Ni2PtCoSi5 (Imm2), +4.5% biaxial strain in (001), no Poisson relaxation by PET-OMat-S (machine-learned potential) → E(ε) − E(0) 51.63 meV/atom, mean in-plane stress (negative in compression) 12.07 GPa
molybdenum (Mo), under uniaxial strain of +2.4% in the [001] direction by spline MEAM (force field) → E(ε) − E(0) 9.607 meV/atom, stress along the uniaxial loading direction (positive for tension) 7.988 GPa
NiHf2Si2 (C2/m), +2.4% biaxial strain in (001), no Poisson relaxation by r²SCAN (remark: doubtful) → E(ε) − E(0) 20.76 meV/atom
Ga6AsP5 (C222), +1.6% uniaxial strain along [010], other dimensions held by r²SCAN → E(ε) − E(0) 2.137 meV/atom, stress along the uniaxial loading direction (positive for tension) 2.169 GPa
CoZr2Ge (P2_1/m), -0.5% equibiaxial strain in (010) by PET-OMat-S (machine-learned potential) → E(ε) − E(0) 0.366 meV/atom, mean in-plane stress (negative in compression) -0.683 GPa
Nb3Ta8 (C2/m), -3% equibiaxial strain in (001) by SevenNet-l3i5 (machine-learned potential) → E(ε) − E(0) 11.95 meV/atom, mean in-plane stress (negative in compression) -3.690 GPa
AgCu (P4/mmm), +2% uniaxial strain along [100], other dimensions held by PET-OMAD-S (machine-learned potential) → E(ε) − E(0) 3.085 meV/atom, stress along the uniaxial loading direction (positive for tension) 3.395 GPa
β-molybdenum monoboride, under uniaxial strain of -1.6% in the [010] direction by PBEsol → E(ε) − E(0) 3.732 meV/atom, stress along the uniaxial loading direction (positive for tension) -7.146 GPa
GaBPAs (R3m), -1.2% equibiaxial strain in (0001) by optB88-vdW → E(ε) − E(0) 3.530 meV/atom, mean in-plane stress (negative in compression) -2.629 GPa
In3Cu12Fe (P4/mmm), under uniaxial strain of +3% in the [100] direction by PBEsol (remark: doubtful) → E(ε) − E(0) 1.136 meV/atom
stannite SnHgCu2Te4, +1.5% equibiaxial strain in (100) by PET-MAD-S 1.6+D3(BJ) (machine-learned potential) → E(ε) − E(0) 1.670 meV/atom, mean in-plane stress (negative in compression) 0.618 GPa
hexagonal tantalum diboride, under uniaxial strain of +1.2% in the [11-20] direction by PET-MAD-S 1.6 (machine-learned potential) → E(ε) − E(0) 1.684 meV/atom, stress along the uniaxial loading direction (positive for tension) 4.983 GPa
wurtzite zinc(II) selenide, under uniaxial strain of +1.5% in the [11-20] direction by PET-MAD-S 1.6 (machine-learned potential) → E(ε) − E(0) 1.177 meV/atom, stress along the uniaxial loading direction (positive for tension) 1.127 GPa
C4H20Cl6Ir2O6 (P-1), -1.6% equibiaxial strain in (001) by SevenNet-0+D3(BJ) (machine-learned potential) → E(ε) − E(0) 0.476 meV/atom, mean in-plane stress (negative in compression) -0.419 GPa
wolframite-type gallium orthotantalate (P2/c), -2% equibiaxial strain in (010) by r²SCAN → E(ε) − E(0) 10.41 meV/atom, mean in-plane stress (negative in compression) -7.921 GPa
Al5Sc4Mg (P4/mmm), +3% biaxial strain in (001), no Poisson relaxation by PET-MAD-S 1.6 (machine-learned potential) → E(ε) − E(0) 16.12 meV/atom, mean in-plane stress (negative in compression) 4.113 GPa
Mo7Co6 (R-3m), +4.5% uniaxial strain along [1-100], other dimensions held by EAM (force field) → E(ε) − E(0) 27.33 meV/atom, stress along the uniaxial loading direction (positive for tension) 13.68 GPa
AlCuCoRu (P4mm), shear strain of +6.75% between the [001] and [110] directions by PET-OMat-S (machine-learned potential) → E(ε) − E(0) 23.20 meV/atom, shearing stress 8.879 GPa
ordered SrTe0.75S0.25 (Pm-3m), +2% uniaxial deformation along [001], cell otherwise fixed by PBEsol → E(ε) − E(0) 3.459 meV/atom, stress along the uniaxial loading direction (positive for tension) 1.619 GPa
Al2CaTe4 (I422), +1% equibiaxial strain in (110) by r²SCAN → E(ε) − E(0) 1.383 meV/atom, mean in-plane stress (negative in compression) 0.702 GPa
SnNb (I4/mmm), under uniaxial strain of +1.6% in the [001] direction by SevenNet-0 (machine-learned potential) → E(ε) − E(0) 1.856 meV/atom, stress along the uniaxial loading direction (positive for tension) 1.523 GPa
Pt5Pd (C2/m), under uniaxial strain of -2.25% in the [010] direction by CHGNet 0.3.0 (machine-learned potential) → E(ε) − E(0) 2.247 meV/atom, stress along the uniaxial loading direction (positive for tension) -1.946 GPa
CN6O (Pnma), +2.25% equibiaxial strain in (001) by r²SCAN+D3(BJ) (remark: doubtful: the pseudopotential, basis or grid may have caused an error) → E(ε) − E(0) 0.048 meV/atom, mean in-plane stress (negative in compression) 0.578 GPa
Pd3PtMg2 (Cmmm), +1.5% equibiaxial strain in (001) by PET-OMat-S (machine-learned potential) → E(ε) − E(0) 1.921 meV/atom, mean in-plane stress (negative in compression) 1.242 GPa
cadmium(II) selenide (CdSe) (P4_2/mnm), +3% equibiaxial strain in (100) by PBEsol (remark: doubtful: two programs disagree under PBEsol) → E(ε) − E(0) 7.114 meV/atom
zinc(II) oxide (ZnO) (R3m), -1% equibiaxial strain in (10-10) by Tersoff (force field) → E(ε) − E(0) 1.369 meV/atom, mean in-plane stress (negative in compression) -1.745 GPa
L12 Pd3V, +0.5% equibiaxial strain in (001) by MEAM (force field) → E(ε) − E(0) 0.403 meV/atom, mean in-plane stress (negative in compression) 0.880 GPa
HgMg5S4Se2 (P3m1), -4.5% biaxial strain in (11-20), no Poisson relaxation by MACE-MPA-0 (machine-learned potential) → E(ε) − E(0) 37.19 meV/atom, mean in-plane stress (negative in compression) -5.632 GPa
chalcopyrite cadmium germanium diphosphide, +1.5% equibiaxial strain in (001) by PBEsol → E(ε) − E(0) 2.861 meV/atom, mean in-plane stress (negative in compression) 1.397 GPa
ordered Ge0.5Si0.5O2 (I4_1md), -1.5% equibiaxial strain in (001) by rigid-ion Morse (force field) → E(ε) − E(0) 5.947 meV/atom, mean in-plane stress (negative in compression) -7.353 GPa
CdAgCuGeSe2Te2 (P1), under uniaxial strain of -1% in the [010] direction by PBEsol → E(ε) − E(0) 0.252 meV/atom, stress along the uniaxial loading direction (positive for tension) -0.294 GPa
HgBa2As2 (Cmc2_1), -0.8% equibiaxial strain in (001) by PBEsol → E(ε) − E(0) 0.965 meV/atom, mean in-plane stress (negative in compression) -0.579 GPa